Simulation summary

Task: estimate the r²SCAN+rVV10 result for one Li atom on free-standing pristine monolayer h-BN, at 4% biaxial tension (where it lands) (remark: this method missed its lab check).
Answer: distance from the sheet's mid-plane 2.45 Å

Q: What does HSE06 give for a Mn atom occupying a Ga lattice site in wurtzite gallium nitride (charge +2, spin 1, about C3v symmetry, nucleus: Ga with 4 N at 1.94 to 1.97 Å, 6.08 Å from the atom with the most spin, mean of 6 alike) (remark: the isotropic part lacks core polarization)?
A: The smallest-magnitude principal value of the ⁶⁹Ga hyperfine tensor is 1.34 MHz, the middle principal value of A(⁶⁹Ga) by magnitude is 1.36 MHz and the gallium-69 hyperfine parameter along the principal axis of strongest coupling is 1.55 MHz.

Q: What does PBEsol on r²SCAN geometries give for the γ-line for a rigid shift of 1/6[11-2] on the (111) plane of aluminum antimonide (#216) (glide set, n-type, free carriers 10×10²⁰ /cm³) (remark: not checked against measurements)?
A: The unstable stacking-fault energy, relaxed only along the normal is 1065 mJ/m² and the generalized stacking fault energy (GSFE) at the end of the slip path, relaxed only normal to the fault plane is 14.8 mJ/m².

Q: What does r2SCAN give for bcc W(100) roughened by 0.5 monolayer of its own atoms on random lattice sites (mean of 2 samples, 161 Å² surface cell) (remark: not checked against measurements; the bare face reconstructs in this cell)?
A: The fraction of reflected electrons with conserved in-plane wavevector is 0.32 and the fraction of electrons undergoing interband reflection is 0.40.

Q: What does PBEsol ΔSCF on r²SCAN geometries give for a N monovacancy complexed with a C atom occupying a Si lattice site in beta-silicon nitride (charge -1, on the N site with 3 Si at 1.73 to 1.74 Å, atom: N with 1 C at 1.55 Å and 2 Si at 1.72 to 1.73 Å, 1.6 Å from the defect) (remark: such values missed their lab check)?
A: The N 1s core-level shift relative to the same site in the perfect crystal is -0.48 eV and the N 1s BE shift referenced to the mean over N sites in the pristine host is -0.77 eV.

Task: estimate the rev-vdW-DF2 result for Al/Sc-terminated Al3Sc(111) with adsorbed H2O (remark: this method missed its lab check on binding energies).
Answer: Gibbs free energy change on adsorption (harmonic) at 200 °C and 10 Pa 0.28 eV, Gibbs free energy change on adsorption (harmonic) at 300 °C and 10 Pa 0.48 eV and Gibbs free energy change on adsorption (harmonic) at 400 °C and 10 Pa 0.68 eV

Task: estimate the r2SCAN result for the Σ = 19 (331)[1-10] symmetrical tilt GB in fcc Ag.
Answer: radius of the largest interstitial hole, to the nearest nucleus 2.31 Å

Task: estimate the HSE06+rVV10 on r²SCAN+rVV10 geometries result for one antimony atom on an unsupported 1H-WS2 monolayer with two neighbouring columns of sulfur removed (remark: not checked against measurements).
Answer: trans-sheet penetration energy barrier measured from the as-landed position 3.41 eV